Calculated properties

Within PBEsol, NbP (Pnma, No. 62) (+1.2% equibiaxial strain in (100)) is found to have a longest center-to-vertex distance in the Nb coordination polyhedron of 2.687 Å and a strain perpendicular to the (100) plane of -1.133 %.